r2SCAN+D4 gives a (010) slab of Zn2CdSe3 in Cc (12.3 Å film) a surface energy of 0.5 J/m².